First-principles data

| Compound | System | Theory | Remark | Initial-state ΔBE(O 1s) vs. the O mean in the defect-free film [eV] | Initial-state O 1s core-level binding energy shift relative to the same atom in the defect-free structure [eV] |
|---|---|---|---|---|---|
| amorphous InGaZnO4 of low density (4.75 g/cm³) | O atom (bonded to 2 In and 1 Ga; 2.67 Å from the defect) at interstitial H (charge -1; as H on metal; nearest metals In at 1.9 Å, In at 1.9 Å, Ga at 3.2 Å, Ga at 3.2 Å and Zn at 3.3 Å) | DFT (r2SCAN) | not checked against measurements; a learned potential made the glass; usually not the lowest form at this charge; includes a lasting rearrangement of the glass; without the cell's charged background, about 0.2 eV higher per unit of positive charge; with the core hole its sign may differ | -0.21 | -0.02 |